Lu₃RhNi₂ (space group P4/mmm), keeping the Sc₃RhNi₂ lattice by r²SCAN => density of electronic states g(E) within roughly 0.2 eV on either side of the Fermi level 0.511 states/eV per atom
Tl₂AsBi (space group I4̄2d) by optB88-vdW => density of electronic states g(E) within roughly 0.2 eV on either side of the Fermi level 0.192 states/eV per atom
MgRuGa (space group Pmmm), +0.8% biaxial strain parallel to (100) by PBEsol => density of electronic states g(E) within roughly 0.2 eV on either side of the Fermi level 0.642 states/eV per atom, Fermi velocity averaged over the Fermi surface 4.272 10⁵ m/s, elastic strain energy 1.232 meV/atom, mean in-plane stress (negative in compression) 1.055 GPa
ScGeS (space group P4/nmm) by rMS-RPBEl => density of electronic states g(E) within roughly 0.2 eV on either side of the Fermi level 0.303 states/eV per atom
WVS3Se (space group P3m1), +1.5% biaxial strain in the (0001) plane by MS2 => density of electronic states g(E) within roughly 0.2 eV on either side of the Fermi level 0.239 states/eV per atom, spin polarization near the Fermi level -36.02 %, maximum atom-resolved spin moment 1.019 Bohr magnetons
D019 Mn₃Ge, +0.8% biaxial strain parallel to (0001) by PBEsol => density of electronic states g(E) within roughly 0.2 eV on either side of the Fermi level 1.273 states/eV per atom, spin polarization near the Fermi level 50.68 %, maximum atom-resolved spin moment 1.482 Bohr magnetons, elastic strain energy 1.850 meV/atom, mean in-plane stress (negative in compression) 3.413 GPa [experiment: unstrained Mn3Ge (D0_19, P63/mmc): ordered moment = 2.4 μB (for Mn, 77 K, composition Mn3.4Ge)]
VPd₂Ag (space group P4/mmm) by optPBE-vdW => density of electronic states g(E) within roughly 0.2 eV on either side of the Fermi level 0.968 states/eV per atom, Fermi velocity averaged over the Fermi surface 3.271 10⁵ m/s
TiMn₂Ga (space group Fm3̄m), keeping the WMn₂Ga lattice by LDA => density of electronic states g(E) within roughly 0.2 eV on either side of the Fermi level 0.634 states/eV per atom, Fermi velocity averaged over the Fermi surface 1.990 10⁵ m/s, spin polarization near the Fermi level -79.01 %, maximum atom-resolved spin moment 1.574 Bohr magnetons
V5Mo2 (space group R-3m), on the lattice of Nb5Mo2 by LDA => density of electronic states g(E) within roughly 0.2 eV on either side of the Fermi level 1.519 states/eV per atom
WTi₅ (space group R32) by PBEsol => density of electronic states g(E) within roughly 0.2 eV on either side of the Fermi level 1.292 states/eV per atom, elastic stiffness constant C11 140.9 GPa, elastic stiffness constant C12 147.3 GPa, elastic stiffness constant C13 121.0 GPa, elastic stiffness constant C33 219.5 GPa, elastic stiffness constant C44 24.84 GPa
CaAlF₆ (space group Fm3̄m), uniaxial ε_[111] = +1.5%, ε_⊥ = 0 by r²SCAN => density of electronic states g(E) within roughly 0.2 eV on either side of the Fermi level 1.429 states/eV per atom, elastic strain energy 0.887 meV/atom, applied uniaxial stress (σ > 0 for tension) 1.044 GPa
HfPdAgAl (space group F-43m), at 20 GPa by LDA => density of electronic states g(E) within roughly 0.2 eV on either side of the Fermi level 0.354 states/eV per atom, Fermi velocity averaged over the Fermi surface 5.376 10⁵ m/s
Nd₃InN (space group Pm3̄m) by PBEsol => density of electronic states g(E) within roughly 0.2 eV on either side of the Fermi level 6.083 states/eV per atom, spin polarization near the Fermi level 88.35 %, maximum atom-resolved spin moment 3.128 Bohr magnetons
TiMoCu2 (space group Imm2), on the lattice of TiMoAl2 by BEEF-vdW => density of electronic states g(E) within roughly 0.2 eV on either side of the Fermi level 1.239 states/eV per atom, Fermi velocity averaged over the Fermi surface 1.743 10⁵ m/s
IrPt₄ (space group I4/m), uniaxial strain ∥ [110]: -1% by r²SCAN => density of electronic states g(E) within roughly 0.2 eV on either side of the Fermi level 1.449 states/eV per atom, elastic strain energy 1.119 meV/atom, applied uniaxial stress (σ > 0 for tension) -2.479 GPa
LaRuGe (space group P6₃/mmc) by HSE03+SOC => density of electronic states g(E) within roughly 0.2 eV on either side of the Fermi level 0.681 states/eV per atom
PdPtGe (space group F-43m) by HSE06 => density of electronic states g(E) within roughly 0.2 eV on either side of the Fermi level 0.386 states/eV per atom, Fermi velocity averaged over the Fermi surface 7.631 10⁵ m/s
ScGeSbTe₄ (space group R3m), -1.5% biaxial strain parallel to (0001) by r2SCAN+rVV10 => density of electronic states g(E) within roughly 0.2 eV on either side of the Fermi level 0.108 states/eV per atom, elastic strain energy 3.443 meV/atom, mean in-plane stress (negative in compression) -1.225 GPa
Sn₂Pb₅Si (space group P3m1) by r²SCAN => density of electronic states g(E) within roughly 0.2 eV on either side of the Fermi level 0.238 states/eV per atom
ScTaP₂ (space group R3̄m), keeping the ScZrP₂ lattice by PBEsol => density of electronic states g(E) within roughly 0.2 eV on either side of the Fermi level 0.396 states/eV per atom, Fermi velocity averaged over the Fermi surface 4.982 10⁵ m/s, polarization-averaged intraband plasma energy 4.111 eV, in-plane Drude plasma frequency 4.367 eV, ω_p ∥ c 3.545 eV, direction-averaged resistivity scaling figure of merit (ρ_0λ) 16.24 10⁻¹⁶ Ω m²
LaCu₂Ag₃ (space group P6/mmm) by r²SCAN => density of electronic states g(E) within roughly 0.2 eV on either side of the Fermi level 0.656 states/eV per atom, polarization-averaged intraband plasma energy 4.872 eV, in-plane Drude plasma frequency 3.772 eV, ω_p ∥ c 6.539 eV, direction-averaged resistivity scaling figure of merit (ρ_0λ) 12.07 10⁻¹⁶ Ω m², bulk resistivity × MFP, basal plane 17.50 10⁻¹⁶ Ω m²
PdPtAgAl (space group I4/mmm), keeping the PdPtAgGa lattice by N12 => density of electronic states g(E) within roughly 0.2 eV on either side of the Fermi level 0.290 states/eV per atom
CaLa2SbN (space group P4/mmm) by PBEsol => density of electronic states g(E) within roughly 0.2 eV on either side of the Fermi level 0.639 states/eV per atom, Hill-averaged shear modulus G_H 43.33 GPa, Young's modulus E in the Hill approximation 108.9 GPa, elastic stiffness constant C11 154.2 GPa, elastic stiffness constant C12 37.83 GPa, elastic stiffness constant C13 41.30 GPa
VB₃ (space group C2/m) by r²SCAN => density of electronic states g(E) within roughly 0.2 eV on either side of the Fermi level 0.174 states/eV per atom
Y₂MoAl₃ (space group R3̄m), keeping the Sc₂MoAl₃ lattice by PBEsol => density of electronic states g(E) within roughly 0.2 eV on either side of the Fermi level 0.689 states/eV per atom, polarization-averaged intraband plasma energy 3.453 eV, in-plane Drude plasma frequency 3.419 eV, ω_p ∥ c 3.519 eV, direction-averaged resistivity scaling figure of merit (ρ_0λ) 15.35 10⁻¹⁶ Ω m², bulk resistivity × MFP, basal plane 15.72 10⁻¹⁶ Ω m²
MgPdCuGa (space group F4̄3m) by r²SCAN => density of electronic states g(E) within roughly 0.2 eV on either side of the Fermi level 0.285 states/eV per atom, Fermi velocity averaged over the Fermi surface 11.41 10⁵ m/s
BaScCu₂Ge₂ (space group P3̄m1), keeping the BaYCu₂Ge₂ lattice by HSE12+SOC => density of electronic states g(E) within roughly 0.2 eV on either side of the Fermi level 0.319 states/eV per atom
TaNbPt (space group Fmmm) by LDA (VWN) => density of electronic states g(E) within roughly 0.2 eV on either side of the Fermi level 0.872 states/eV per atom
Re₂Al (space group I4/mmm) by MS0 => density of electronic states g(E) within roughly 0.2 eV on either side of the Fermi level 0.442 states/eV per atom, polarization-averaged intraband plasma energy 4.902 eV, in-plane Drude plasma frequency 5.127 eV, ω_p ∥ c 4.419 eV, direction-averaged resistivity scaling figure of merit (ρ_0λ) 11.86 10⁻¹⁶ Ω m², bulk resistivity × MFP, basal plane 11.22 10⁻¹⁶ Ω m²
Pb₂NbO₄ (space group I4/mmm) by r2SCAN+rVV10 => density of electronic states g(E) within roughly 0.2 eV on either side of the Fermi level 0.396 states/eV per atom
CoRh (space group Amm2), keeping the FeCo lattice by PBEsol (remark: doubtful) => density of electronic states g(E) within roughly 0.2 eV on either side of the Fermi level 1.511 states/eV per atom, maximum atom-resolved spin moment 0.730 Bohr magnetons
ScHf₃C₂S₂ (space group P3m1) by rev-vdW-DF2 => density of electronic states g(E) within roughly 0.2 eV on either side of the Fermi level 0.327 states/eV per atom